{"compound": "PrMg₂(100)/cubic TaN(100)", "method": "r2SCAN+rVV10", "ideal work of separation [J m⁻²]": 2.11, "minimum distance across the interface d_min [Å]": 2.30, "Φ(film) − Φ(substrate) [eV]": 0.00438}
{"compound": "rhombohedral MoS₂(0001) deposited on AgInSe₂(103)", "method": "r2SCAN+rVV10 with HSE06 band edges", "ΔEv (film relative to the substrate) [eV]": 0.347, "ΔEc (film relative to the substrate) [eV]": 0.876}
{"compound": "NbB(111)/Bi₂Se₃(0001)", "method": "r2SCAN+rVV10", "minimum distance across the interface d_min [Å]": 2.01, "interfacial dipole [eV]": -0.972}
{"compound": "junction between LaScO₃ and Ba₀.₅Sr₀.₅Hf₀.₂₅Sn₀.₇₅O₃ (substrate: Ba₀.₅Sr₀.₅Hf₀.₂₅Sn₀.₇₅O₃(001))", "method": "a dielectric-dependent hybrid+SOC", "remark": "this method failed a lab check: barrier for electrons", "ΔEc (second layer relative to the first layer) [eV]": -1.74}
{"compound": "CuAl(10-1)/AlF₃(0001) contact", "method": "r2SCAN+rVV10 with HSE06 band edges", "remark": "this method failed a lab check: a barrier's change between two metals on one substrate", "n-type Schottky barrier [eV]": 3.36, "p-type Schottky barrier [eV]": 7.38}
{"compound": "Im-3m Ta(110) on I-42d CuAlSe2(101)", "method": "r2SCAN+rVV10", "remark": "this method failed a lab check: work of separation", "ideal work of separation [J m⁻²]": 2.27}
{"compound": "AgInSe₂(110) deposited on MoSe₂(0001)", "method": "r2SCAN+rVV10 with HSE06 band edges", "ΔEv (film relative to the substrate) [eV]": -0.470, "ΔEc (film relative to the substrate) [eV]": -0.988}
{"compound": "TiTe₂(0001)/rhombohedral GeTe(11-20) contact", "method": "r2SCAN+rVV10 with HSE06 band edges", "remark": "this method failed a lab check: a barrier's change between two metals on one substrate", "n-type Schottky barrier [eV]": 0.791}
{"compound": "Sb₂AsS₂(20-1) deposited on GaAs(110)", "method": "r2SCAN+rVV10 with HSE06 band edges", "ΔEv (film relative to the substrate) [eV]": 0.949, "ΔEc (film relative to the substrate) [eV]": 0.250}
{"compound": "1L-WSe₂ on a Mo(111) electrode", "method": "r2SCAN+rVV10", "unrelaxed work of separation W_sep [J m⁻²]": 1.29, "sheet-to-surface distance [Å]": 2.18, "work function Φ of the contact [eV]": 4.03, "VL shift on addition of the two-dimensional layer [eV]": 0.162}
{"compound": "cubic NbN(100)/BaZnOS(010) contact", "method": "r2SCAN+rVV10 with HSE06 band edges", "remark": "this method failed a lab check: a barrier's change between two metals on one substrate", "n-type Schottky barrier [eV]": 0.342, "p-type Schottky barrier [eV]": 3.04}
{"compound": "trigonal Pr₂O₃(0001) deposited on MoSe₂(0001)", "method": "r2SCAN+rVV10 with HSE06 band edges", "remark": "4f levels left out", "ΔEv (film relative to the substrate) [eV]": -1.44, "ΔEc (film relative to the substrate) [eV]": 2.36}
{"compound": "Al(100)/Ba₂MgWO₆(110) contact, lattice match 4", "method": "r2SCAN+rVV10 with HSE06 band edges", "remark": "this method failed a lab check: a barrier's change between two metals on one substrate", "n-type Schottky barrier [eV]": 0.175, "p-type Schottky barrier [eV]": 4.11}
{"compound": "monolayer PtSTe stacked on monolayer In2Se3-tet", "method": "HSE06 with r2SCAN's spin-orbit shift", "calculated band gap of the bottom layer [eV]": 1.50, "calculated band gap of the top layer [eV]": 1.23}
{"compound": "chalcopyrite CdSiAs2", "space_group": "I-42d", "method": "r2SCAN+rVV10", "total magnetic moment per atom [Bohr magnetons per atom]": 0.00}
{"compound": "Cmcm La3TaO7(110) on P-3m1 MgBr2(0001)", "method": "r2SCAN+rVV10 with HSE06 band edges", "ΔEv (film relative to the substrate) [eV]": 0.494, "ΔEc (film relative to the substrate) [eV]": -0.0379}
{"compound": "AlSb(110) deposited on Ba₅Sb₄(001)", "method": "r2SCAN+rVV10 with HSE06 band edges", "ΔEv (film relative to the substrate) [eV]": -0.653, "ΔEc (film relative to the substrate) [eV]": 0.187}
{"compound": "MgRh₂O₄(111)/MoSe₂(0001)", "method": "r2SCAN+rVV10", "ideal work of separation [J m⁻²]": 1.23, "minimum distance across the interface d_min [Å]": 2.39, "interfacial dipole [eV]": -1.40}
{"compound": "R-3c LaAlO3(10-14) on Fm-3m AgCl(110), fit 2", "method": "r2SCAN+rVV10", "ideal work of separation [J m⁻²]": 1.16, "minimum distance across the interface d_min [Å]": 2.16, "interfacial dipole [eV]": 0.361}
{"compound": "monolayer PtTe2 on Ru(10-10)", "method": "r2SCAN+rVV10", "remark": "the sheet didn't stay whole", "unrelaxed work of separation W_sep [J m⁻²]": 2.64, "sheet-to-surface distance [Å]": 1.94, "work function Φ of the contact [eV]": 4.83, "VL shift on addition of the two-dimensional layer [eV]": -0.117}
{"compound": "1L-Bi₂Te₃ on a Sc(0001) electrode", "method": "r2SCAN+rVV10", "remark": "the sheet didn't stay whole", "unrelaxed work of separation W_sep [J m⁻²]": 4.06, "sheet-to-surface distance [Å]": 2.15, "work function Φ of the contact [eV]": 3.70, "VL shift on addition of the two-dimensional layer [eV]": 0.823}
{"compound": "Fd-3m LaRh2(111) on Fm-3m Li2O(111)", "method": "r2SCAN+rVV10", "minimum distance across the interface d_min [Å]": 2.63, "interfacial dipole [eV]": 1.98}
{"compound": "Ag(111) on ZnO(11−20) (wurtzite structure)", "method": "r2SCAN+rVV10", "separation between the metal and substrate slabs [Å]": 2.26}
{"compound": "Fm-3m YH2(111) on Fm-3m ZrO2(111)", "method": "r2SCAN+rVV10 with HSE06 band edges", "remark": "this method failed a lab check: a barrier's change between two metals on one substrate", "n-type Schottky barrier [eV]": 0.675, "p-type Schottky barrier [eV]": 4.32}
{"compound": "Fm-3m GeTe(100) on I4/mmm Ba2SnO4(001)", "method": "r2SCAN+rVV10 with HSE06 band edges", "ΔEv (film relative to the substrate) [eV]": 4.41, "ΔEc (film relative to the substrate) [eV]": 0.273}
{"compound": "P4/nmm HfSiS(001) on F-43m InP(110)", "method": "r2SCAN+rVV10", "remark": "this method failed a lab check: work of separation", "ideal work of separation [J m⁻²]": 0.297}
{"compound": "Co₂Si(100)/hexagonal CdSe(11-20)", "method": "r2SCAN+rVV10", "minimum distance across the interface d_min [Å]": 2.33, "interfacial dipole [eV]": -0.479}
{"compound": "SrCN₂(11-20)/CuGaSe₂(101), lattice match 2", "method": "r2SCAN+rVV10", "ideal work of separation [J m⁻²]": 1.22, "minimum distance across the interface d_min [Å]": 1.93, "interfacial dipole [eV]": -2.35}
{"compound": "PtGe₂(010)/NiO(100)", "method": "r2SCAN+rVV10", "minimum distance across the interface d_min [Å]": 1.97, "interfacial dipole [eV]": 1.31}
{"compound": "R-3m B(10-11) on P63/mmc BN(0001)", "method": "r2SCAN+rVV10 with HSE06 band edges", "ΔEv (film relative to the substrate) [eV]": 2.37, "ΔEc (film relative to the substrate) [eV]": -1.10}
{"compound": "Pt(100)/Lu₂O₃(110) contact, lattice match 3", "method": "r2SCAN+rVV10 with HSE06 band edges", "remark": "this method failed a lab check: a barrier's change between two metals on one substrate", "n-type Schottky barrier [eV]": 3.19, "p-type Schottky barrier [eV]": 2.52}
{"compound": "Sb(0001)–CaSnO₃(001) interface", "method": "r2SCAN+rVV10", "remark": "this method failed a lab check: a work of adhesion's change between two substrates", "ideal work of separation [J m⁻²]": 0.430, "work of adhesion (lesser of the work of separation and twice the metal surface energy) [J m⁻²]": 0.430, "contact angle (CA) [°]": 64.5}